First-principles data

Formula, Symmetry, System, Method, Remark, Result
In4P3As, "Pm, No. 6", "silicon substituting for indium (Si_In) (site 1 of 8), 1/16 substitution", HISS, doubtful, computed largest energy gap near the Fermi level 1.093 eV; M_tot per cell 0.250 μ_B; maximum atom-resolved spin moment 0.034 μ_B
NaIO3, Pnma, "(100) surface, 9.6 Å film", HSEsol, -, EA 2.88 eV
PdFeOTe, P4/nmm, -, PBEsol+SOC, -, density of states within about 0.2 eV of the Fermi energy 0.741 states/eV per atom; maximum atom-resolved spin moment 2.863 μ_B; magnitude of the largest atomic orbital magnetic moment 0.034 μ_B
PbSnSSe, P2/m, "In substituting for Pb (next to 4 S and 2 Se), 1 in 8", HSE06, -, computed gap between the highest occupied and lowest unoccupied levels 0.000 eV
plumbic oxide, "Pnma, No. 62", "manganese substituting for lead (Mn_Pb), 1/8 substitution", HSE06, -, density of states within about 0.4 eV of the Fermi energy 0.040 states/eV per atom; spin polarization P close to the Fermi level 49.31 %; M_tot per cell 3 μ_B; maximum atom-resolved spin moment 2.720 μ_B
(110) FeIr2Ni8 surface, "C2/m, No. 12", film thickness 3.4 Å, HISS, doubtful, E_vac − EF 4.42 eV
BaAgZn2, "R3m, No. 160", -, r²SCAN, -, volume per atom 25.6 A^3/atom
TaWN2, "Cmc21, No. 36", -, r²SCAN+D3(BJ), -, density of states within about 0.2 eV of the Fermi energy 0.419 states/eV per atom
(11-20) BaPdZn2 surface, "R3m, No. 160", film thickness 6.6 Å, HSE06, doubtful: it includes the strain energy of another functional's geometry, E_surf 0.68 J/m2
SrNi4Ga2, I4/mcm, "(101) surface, 5.2 Å film", r²SCAN, -, density of states within about 0.2 eV of the Fermi energy 0.785 states/eV per atom
TaNb2, "I4/mmm, No. 139", -, HISS+SOC, -, computed bandgap energy 0.00 eV
potassium chromium disulfide, "R3m, No. 160", "neutral missing sulfur atom (v_S) (site 2 of 2), calculated in a cell of 28 atoms", HSE06, -, computed gap between the highest occupied and lowest unoccupied levels 0.254 eV; M_tot per cell 23 μ_B; maximum atom-resolved spin moment 3.469 μ_B
ZrRhAl5, "P4/mmm, No. 123", "neutral native rhodium interstitial (Rh_i), 28-atom host supercell, chemical potentials taken from the elemental phases", r²SCAN, -, formation energy -1.39 eV
LaPdSb2, P4/nmm, "(100) surface, 6.7 Å film", r²SCAN, doubtful: it includes the strain energy of another functional's geometry, E_surf 0.87 J/m2
A15 Ta3Au, Pm-3n, "Ag substituting for Au, 1 in 8", HSE06, -, density of states within about 0.4 eV of the Fermi energy 0.891 states/eV per atom
(11-20) CdHg3S2Te2 surface, "R3m, No. 160", film thickness 8.7 Å, LDA, -, computed Eg^dir 0.879 eV